r2SCAN meta-GGA run on CsBiRe2O8 (P-3m1), +3% biaxial strain in the (0001) plane (remark: doubtful) finished: elastic strain energy = 5.625 meV per atom
PET-OMat-S (machine-learned potential) run on SnGe3 (P63mc), +1.5% uniaxial strain along [0001] finished: elastic strain energy = 1.694 meV per atom, stress along the uniaxial loading direction (positive for tension) = 1.352 GPa
DFT (PBEsol) run on indium(III) nitride, -0.75% biaxial strain in the (0001) plane finished: elastic strain energy = 1.548 meV per atom, average in-plane normal stress (+ tensile, − compressive) = -1.924 GPa
DFT (PBEsol) run on GeSi2O6 (C2), +2% uniaxial strain along [001], other dimensions held finished: elastic strain energy = 1.435 meV per atom, stress along the uniaxial loading direction (positive for tension) = 1.872 GPa
PET-OMat-S (machine-learned potential) run on Sr2TiRuO6 (P4/mmm), +2.4% biaxial strain in the (001) plane finished: elastic strain energy = 13.35 meV per atom, average in-plane normal stress (+ tensile, − compressive) = 6.940 GPa
PET-OMat-S (machine-learned potential) run on TaNb2N3 (P-6m2), +2.25% biaxial strain in the (0001) plane, other dimensions held finished: elastic strain energy = 25.70 meV per atom, average in-plane normal stress (+ tensile, − compressive) = 15.60 GPa
MACE-MPA-0 (machine-learned potential) run on Li2MnCl4 (Fmmm), +3% biaxial strain in the (001) plane finished: elastic strain energy = 6.393 meV per atom, average in-plane normal stress (+ tensile, − compressive) = 1.537 GPa
MACE-MPA-0 (machine-learned potential) run on NaP2BiSe6 (P21), -0.5% biaxial strain in the (001) plane finished: elastic strain energy = 0.108 meV per atom, average in-plane normal stress (+ tensile, − compressive) = -0.129 GPa
MEAM (force field) run on NiCu3 (Pmmm), -2.4% biaxial strain in the (001) plane finished: elastic strain energy = 11.90 meV per atom, average in-plane normal stress (+ tensile, − compressive) = -6.952 GPa
PET-OMat-S (machine-learned potential) run on TiMo6Al (Pm-3), +3% uniaxial strain along [111], other dimensions held finished: elastic strain energy = 13.30 meV per atom, stress along the uniaxial loading direction (positive for tension) = 8.963 GPa
EAM (force field) run on W3Ta5 (P2/m), +1.5% shear strain between [001] and [010] finished: elastic strain energy = 1.053 meV per atom, τ = 1.314 GPa
MS2 run on NbSF2 (P4/mmm), -1.5% biaxial strain in the (001) plane (remark: doubtful) finished: elastic strain energy = 8.421 meV per atom